DFT results

hexagonal Zr-Al compound Zr4Al3 [P6/mmm], antisite aluminum on the zirconium sublattice, site symmetry 6mm, multiplicity 2 | r2SCAN + dilute-defect thermodynamics (remark: not checked against measurements; uses lower magnetic states in which it wasn't relaxed) | apparent activation energy of defect formation at 300 °C in the perfectly stoichiometric compound: 1.67 eV | effective formation energy at 300 °C with 0.2 at.% excess Al: 0.07 eV | effective formation energy at 300 °C with 0.2 at.% excess Zr: 3.26 eV